1. amorphous InZnO_x (In/Zn = 1/1), In atom (bonded to 5 O at 2.06 to 2.19 Å), defect-free, quenched sample 7: LAK on r²SCAN geometries (remark: such values missed their lab check, which had only other elements; a learned potential made the glass; the sign means little, as η is near 1) quadrupole coupling C_Q of ¹¹⁵In -76 MHz
2. the reaction N(CH3)2* → CH3NCH2* + H* on Al-terminated Al3Ta(110) precovered with 8.6 O per nm², 1.4 nm² cell: rev-vdW-DF2 (remark: the layer has a lower arrangement that the search missed; the surface itself rearranges; counts from the reactant's rearranged layer; the search may have missed a lower arrangement of the layer) C-H distance in the transition state (breaking bond) 1.93 Å, magnitude of the transition state's imaginary frequency (rigid slab) 379 cm-1, net Bader charge on the adsorbate in the transition state -0.91 e, zero-point correction to the forward barrier -0.17 eV
3. regular Si-O bond near the interface of SiO2-covered polar 4H-SiC faces (model 3), 0.2 Å into the amorphous SiO2 from interface 1, the Si face, (0001), of 4H-SiC against SiO2, total charge 0, reaction: Si-O + NH3 → Si-NH2 + H-O: HSE06 (remark: one path at one site in one model; the bonds that change differ from those named; not checked against measurements) energy of the initial state relative to the neutral site alone and NH3 in the gas -0.29 eV, energy of the transition state relative to the neutral site alone and NH3 in the gas 1.79 eV, energy of the final state relative to the neutral site alone and NH3 in the gas 0.72 eV
4. (101) surface of α-cristobalite SiO2 with 4.9 Q³ silanols/nm², band of the antisymmetric N-C stretch of CH3 bonded to N (mixed with the rock of CH3 bonded to N; 2 modes per cell) at the reacting site after the step O-SiMe3* + Sn(NMe2)4 → O-Sn(NMe2)3* + SiMe3(NMe2) (earlier: SiMe3(NMe2) binds at O-H and loses NMe2 as HNMe2), 1.6 nm² cell: rev-vdW-DF2 (remark: not checked against measurements; the product may have lower forms) infrared intensity (per cell, field normal to the surface) 79 km/mol
5. tetragonal SrTiO3 (space group I4/mcm), vanadium (V, which isn't a vacancy) on Ti's site, charge -1, spin 1, about C1 symmetry, nucleus: Ti with 6 O at 1.85 to 2.04 Å, 3.87 Å from the atom with the most spin: HSE06 (remark: not checked against measurements; some of the distortion may be the host's own) quadrupole coupling eQVzz/h of ⁴⁷Ti -17.8 MHz, field-gradient asymmetry η 0.22
6. amorphous Ga2O3, Ga atom (bonded to 5 O; 3.42 Å from the defect) at an O vacancy (charge 0; the missing O was bonded to 3 Ga; nearest metals Ga at 1.6 Å, Ga at 1.7 Å, Ga at 1.8 Å, Ga at 3.2 Å and Ga at 3.4 Å): r2SCAN (remark: such values missed their lab check; a learned potential made the glass) quadrupole coupling C_Q of ⁷¹Ga -11.7 MHz, field-gradient asymmetry η 0.28
7. SiH3N(CH3)2 adsorbed on Si-terminated tetragonal WSi2(112) precovered with 4.8 CH3 per nm², 1.24 nm² cell: optB88-vdW//rev-vdW-DF2 (remark: the same calculation in rev-vdW-DF2 missed its lab check on clean surfaces) adsorption energy (negative if bound) -0.43 eV
8. 1L SnSiSSe (SnS-type, top Si/Se, bottom Sn/S), second-lowest form kept from a search in a 2×2 cell, on the polar form's lattice, space group P1: r²SCAN+rVV10 (remark: not checked against measurements; only roughly relaxed, and may have returned to the polar or another known form) magnitude of the electrostatic potential step across it 0.67 V, thickness between its outer atomic planes 3.47 Å
9. amorphous In-Ga oxide (In:Ga = 1:2), H atom (neighbours In at 1.79 Å (which has 4 O), In at 2.27 Å (5 O); nearest O at 2.29 and 2.72 Å) at an O vacancy holding one H (charge 0; as H on metal; the missing O was bonded to 4 In; nearest metals In at 2.0 Å, In at 2.3 Å, In at 2.4 Å, Ga at 3.4 Å and Ga at 3.6 Å): HSE06 on r²SCAN geometries (remark: not checked against measurements; a learned potential made the glass; it may ionize in a larger cell; this form is never the stable one in HSE06) isotropic ¹H hyperfine coupling 20.5 MHz, principal ¹H hyperfine value (smallest in size) 19.9 MHz, principal ¹H hyperfine value (middle in size) 20.1 MHz, principal ¹H hyperfine value (largest in size) 21.6 MHz
10. transition state of the gas-phase protolysis Nb((CH3)3CN)(N(CH3)2)3 + N2H4 → Nb((CH3)3CN)(N(CH3)2)2(NH2NH) + HN(CH3)2, singlet path: ωB97X-D3(BJ) Nb-N distance (breaking bond) 2.27 Å, Nb-N Mayer bond order (breaking bond) 0.48, H-N distance (breaking bond) 1.19 Å, H-N Mayer bond order (breaking bond) 0.58, Nb-N distance (forming bond) 2.28 Å, Nb-N Mayer bond order (forming bond) 0.64
11. α-AlF3(01-12) at its sixfold site, reaction Al* + F* + HCOOH(g) → Al(HCOO)* + HF(g) at a top Al atom (originally bonded to 6 F), 1.92 nm² cell: ωB97M-V//r²SCAN+rVV10 (remark: not checked against measurements) reaction energy of the ligand's uptake -1.13 eV
12. monoclinic zirconium dioxide (space group P21/c), Ni substituting for Zr (Ni_Zr), charge +1, spin 1/2, about C1 symmetry, nucleus: O with 1 Ni at 1.85 Å and 2 Zr at 2.10 to 2.17 Å, 2.56 Å from the atom with the most spin: DD-PBE0 on HSE06 geometries (remark: a lower, rearranged state exists) isotropic ¹⁷O hyperfine coupling a -8.28 MHz, axial ¹⁷O hyperfine coupling b (A∥ = a + 2b) -7.85 MHz, quadrupole coupling eQVzz/h of ¹⁷O -7.86 MHz, net spin on the atom (in its Voronoi cell) 0.039 electrons